Calculated properties

compound, space group, case, functional, mean outward shift of the defect site's first shell of neighbours [Å], largest shift of a host atom [Å]
Pb3CdSn3Te7, P1, "neutral Te vacancy (site 7 of 7), 28-atom cell", r²SCAN, -0.154, 0.540